First-principles data

Formula & Symmetry & Method & Result \\
\hline
TiMo2N & P4/nmm & SCAN & N(E) within ~0.2 eV of EF 0.559 states/eV per atom \\
CoAl4 & R-3m & WC & N(E) within ~0.2 eV of EF 0.485 states/eV per atom; spin polarization near the Fermi level -15.76 %; largest local spin magnetic moment μ_spin 0.620 Bohr magnetons \\
hexagonal Zr3Co2In3 & P-62m & GGA-PBEsol & N(E) within ~0.2 eV of EF 0.532 states/eV per atom; modulus of rigidity (Hill average) 63.41 GPa; Hill Young's modulus EH 163.3 GPa; elastic tensor component C11 214.7 GPa; elastic tensor component C12 88.74 GPa; elastic tensor component C13 93.44 GPa \\
Re2MoS5Te & P3m1 & HSE06+D3(BJ) & N(E) within ~0.2 eV of EF 0.326 states/eV per atom; spin polarization near the Fermi level 18.87 %; largest local spin magnetic moment μ_spin 0.764 Bohr magnetons \\